Simulation summary

Within LDA, Si-doped wurtzite Al0.75Sc0.25N with Si on 18.8% of cation sites and charge-compensating vacancies on 6.25% of cation sites (stress-free, Al24Sc12Si9N48 SQS supercell, one configuration) is found to have a static permittivity perpendicular to c (at fixed strain) of 9.84 and a static permittivity along c (at fixed strain) of 16.63.
nitrogen substituting for oxygen in amorphous indium gallium zinc oxide (In:Ga:Zn = 2:1:3) (O site originally coordinated by two Zn (1.94, 1.97 Å) and two In (2.12, 2.27 Å), Fermi level at the CBM, relative to ½N2 and ½O2) was studied in HISS (remark: a learned potential made the glass; not checked against measurements, and a related check on crystals missed; one site in one model), where its formation energy (charge +1) equals 6.25 eV and its formation energy (charge -1) equals 3.89 eV.
Within ωB97M-V//ωB97X-D3(BJ), the gas-phase dissociation AlMe2(NSi2H6)⁻ → AlMe(NSi2H6)⁻ + CH3 (remark: not checked against measurements) is found to have a dissociation energy at 0 K of 2.28 eV.
A surface Hf atom (bonded to 6 O, and to Cl of the adsorbate; 1.8 Å below the adsorbate-free surface's top heavy atom; one of 2 alike) beside intact adsorbed SiCl4 on hydroxylated monoclinic HfO2(-111), with 2.3 terminal OH and 2.3 bridging OH per nm² (coverage 0.76 per nm²) was studied in PBEsol ΔSCF on r²SCAN+rVV10 geometries (remark: its lab check passed, but had no case like this; its calibration, in a metal, may not carry over; at best metastable, as a reacted form is lower; less sure for a transition metal in a compound), where its core-level Hf 4f7/2 binding energy (from the vacuum level of the adsorbate-free surface, calibrated to one measured line) equals 21.02 eV.